Computed values

Mg6Ag5Sn in C2/m
functional: HSEsol
density of states within about 0.4 eV of the Fermi level: 0.242 states/eV per atom

Al₁₁RhLa in P1̄, no. 2, neutral missing Al atom (next to 8 Al and 2 Rh), 26-site supercell
functional: PBEsol
density of states within about 0.4 eV of the Fermi level: 0.404 states/eV per atom